{"formula": "clean Au(111)", "case": "ordered monolayer of the alcohol C8H18O (R-OH → RO* + ½ H2, R = octyl), 4.58 molecules per nm², 1 per cell", "xc": "optB88-vdW on rev-vdW-DF2 geometries", "remark": "this kind of calculation missed its lab check; such changes were mostly too negative; noisy by about 0.05 eV; without the herringbone reconstruction", "change in work function on coating [eV]": -0.78}
{"formula": "bare rutile SnO2(110)", "case": "ordered monolayer of the phosphonic acid C11H25O4P (R-PO(OH)2 → RPO3H* + H*, R = 11-hydroxyundecyl, H* on a surface anion), 2.33 molecules per nm², 1 per cell", "xc": "r2SCAN+rVV10 on rev-vdW-DF2 geometries", "remark": "this kind of calculation missed its lab check; sensitive to the slab's thickness; such changes were mostly too negative; protons moved, so the layer isn't quite the equation's product", "change in work function on coating (the step in the vacuum level, with no band bending) [eV]": -1.27}